First-principles data

* amorphous InGaZnO4 with 6.9 OH per nm², C atom (in C8H25N4Zr; bonded to 3 H and N; one of 8 alike) of reacted Zr(NMe2)4 (turned into C8H25N4Zr (with H from the slab, on Ga and O)), coverage 0.86 per nm²: r²SCAN+rVV10 (remark: one small patch, and a learned potential made the glass; the surface is metastable, as it has a lower form; other products may be lower) shortest bond length C-H 1.09 Å, longest bond length C-H 1.10 Å, bond length C-N 1.48 Å, height above the adsorbate-free surface's top heavy atom 1.1 Å